{"formula": "Pr2NI", "sg": "P63/mmc", "xc": "r²SCAN", "crystallographic density Dx [g/cm^3]": 7.15, "E_compound − E_competing phases [meV/atom]": -14, "N(EF) [per eV per atom]": 0.26}
{"formula": "Ta2NiAs", "sg": "P21/m", "xc": "r2SCAN+rVV10", "crystallographic density Dx [g/cm^3]": 13.68, "E_compound − E_competing phases [meV/atom]": 26, "cohesive energy [eV/atom]": 6.64, "N(EF) [per eV per atom]": 0.46}
{"formula": "magnesium gallium sulfide", "sg": "I-4", "xc": "r2SCAN+rVV10", "crystallographic density Dx [g/cm^3]": 3.17, "E_compound − E_competing phases [meV/atom]": 13, "cohesive energy [eV/atom]": 3.96}
{"formula": "In2AlSb3", "sg": "I-4m2", "xc": "r²SCAN", "crystallographic density Dx [g/cm^3]": 5.19, "E_compound − E_competing phases [meV/atom]": 10, "cohesive energy [eV/atom]": 2.92}
{"formula": "Bi2Mg4O9", "sg": "P-3c1", "xc": "r²SCAN", "crystallographic density Dx [g/cm^3]": 6.35, "E_compound − E_competing phases [meV/atom]": -8, "cohesive energy [eV/atom]": 4.50}
{"formula": "alpha-trimagnesium diarsenide", "xc": "r²SCAN", "crystallographic density Dx [g/cm^3]": 3.15, "E_compound − E_competing phases [meV/atom]": -227, "cohesive energy [eV/atom]": 2.97, "observed": "density 3.148 g/cm³ (Mn2O3 type)"}
{"formula": "Mg2Cd3Se5", "sg": "I-4m2", "xc": "r2SCAN+rVV10", "crystallographic density Dx [g/cm^3]": 4.73, "E_compound − E_competing phases [meV/atom]": 12, "cohesive energy [eV/atom]": 3.13}
{"formula": "Bi2FeGaO6", "sg": "P1", "xc": "r2SCAN+U", "crystallographic density Dx [g/cm^3]": 7.95, "E_compound − E_competing phases [meV/atom]": 20}
{"formula": "BaSrZnWO6", "sg": "F-43m", "xc": "r²SCAN", "crystallographic density Dx [g/cm^3]": 7.28, "E_compound − E_competing phases [meV/atom]": 13, "cohesive energy [eV/atom]": 5.71}
{"formula": "RbMgPO4", "sg": "Pna21", "xc": "r²SCAN", "crystallographic density Dx [g/cm^3]": 3.06, "E_compound − E_competing phases [meV/atom]": -33, "cohesive energy [eV/atom]": 5.17}
{"formula": "Pd4AuCd", "sg": "C2/m", "xc": "r²SCAN", "crystallographic density Dx [g/cm^3]": 12.75, "E_compound − E_competing phases [meV/atom]": -2, "cohesive energy [eV/atom]": 3.72, "N(EF) [per eV per atom]": 0.49}
{"formula": "AgCdGaS3", "sg": "Cm", "xc": "r²SCAN", "crystallographic density Dx [g/cm^3]": 4.68, "E_compound − E_competing phases [meV/atom]": 29, "cohesive energy [eV/atom]": 3.26}
{"formula": "CuGa3As2Te2", "sg": "P-4m2", "xc": "r2SCAN+rVV10", "crystallographic density Dx [g/cm^3]": 5.70, "E_compound − E_competing phases [meV/atom]": 16, "cohesive energy [eV/atom]": 3.40}
{"formula": "MgCdTeSe", "sg": "R3m", "xc": "r²SCAN", "crystallographic density Dx [g/cm^3]": 4.62, "E_compound − E_competing phases [meV/atom]": 65, "cohesive energy [eV/atom]": 2.85}
{"formula": "GdAsTe", "sg": "Pnma", "xc": "r²SCAN", "crystallographic density Dx [g/cm^3]": 7.67, "E_compound − E_competing phases [meV/atom]": -41, "cohesive energy [eV/atom]": 4.40}
{"formula": "MgCd2ZnTe4", "sg": "I-42m", "xc": "r²SCAN", "crystallographic density Dx [g/cm^3]": 5.15, "E_compound − E_competing phases [meV/atom]": 8, "cohesive energy [eV/atom]": 2.48}
{"formula": "strontium orthogermanate", "sg": "I4/mmm", "xc": "r²SCAN", "crystallographic density Dx [g/cm^3]": 5.70, "E_compound − E_competing phases [meV/atom]": 75, "cohesive energy [eV/atom]": 5.36}
{"formula": "Sr2CaMoO6", "sg": "P21/c", "xc": "r2SCAN+rVV10", "crystallographic density Dx [g/cm^3]": 4.95, "E_compound − E_competing phases [meV/atom]": -25, "cohesive energy [eV/atom]": 5.91}
{"formula": "SrAg3F6", "sg": "Cmmm", "xc": "r²SCAN", "crystallographic density Dx [g/cm^3]": 5.18, "E_compound − E_competing phases [meV/atom]": 57, "cohesive energy [eV/atom]": 3.65}
{"formula": "Au2O(SeO3)2", "sg": "Pba2", "xc": "r2SCAN+rVV10", "crystallographic density Dx [g/cm^3]": 7.03, "E_compound − E_competing phases [meV/atom]": 5, "cohesive energy [eV/atom]": 3.50}
{"formula": "Cu2SiSe2S", "sg": "Cmc21", "xc": "r²SCAN", "crystallographic density Dx [g/cm^3]": 4.90, "E_compound − E_competing phases [meV/atom]": 32, "cohesive energy [eV/atom]": 3.81}
{"formula": "rhombohedral Bi2Se3", "sg": "R-3m", "xc": "r2SCAN+D4", "crystallographic density Dx [g/cm^3]": 7.41, "E_compound − E_competing phases [meV/atom]": -73, "observed": "density 7500 kg/m³, or 7.5 g/cm³"}
{"formula": "CdZn3S4", "sg": "P-43m", "xc": "r²SCAN", "crystallographic density Dx [g/cm^3]": 4.33, "E_compound − E_competing phases [meV/atom]": 18, "cohesive energy [eV/atom]": 3.08}
{"formula": "thorium(II) oxide", "sg": "Fm-3m", "xc": "r²SCAN", "crystallographic density Dx [g/cm^3]": 12.55, "E_compound − E_competing phases [meV/atom]": 336, "cohesive energy [eV/atom]": 7.20, "N(EF) [per eV per atom]": 0.39}